| Compound | Space group | System | Theory | Calculated electronic band gap [eV] |
|---|---|---|---|---|
| SrCaAl2O6 | P4/mmm | +1.5% uniaxial strain along [001], other dimensions held | DFT (r2SCAN) | 0.00 |
| orthorhombic In₄AlP₂Sb₃ | Imm2 | - | PBE0 | 1.19 |
| monoclinic ZnN₄H₈Br₂ | C2/m | - | HSE06@PBE | 5.70 |
| orthorhombic TiGeSi | Fdd2 | (001) plane strained biaxially by +1.6%, remaining dimensions unchanged | DFT (r2SCAN) | 0.00 |